H-adsorbed Ir(111) (θ = 15.7 H/nm², initially adsorbate-free surface), 0.76 nm² slab cell by r2SCAN+rVV10 (remark: from a provisional projection) -> average back-bond ICOHP to Ir before surface modification (bonds that stay intact, surface Ir that receives 2 added H) -1.53 eV, mean ICOHP of the intact Ir–Ir back bonds after modification, for surface Ir bonded to 2 added H -1.37 eV